Task: estimate the Stillinger-Weber (force field) result for Zn<sub>2</sub>SSe in R3m (+2.25% strain applied along the [1-100] axis).
Answer: strain energy 2.811 meV/atom and axial stress under uniaxial loading (tensile positive) 1.865 GPa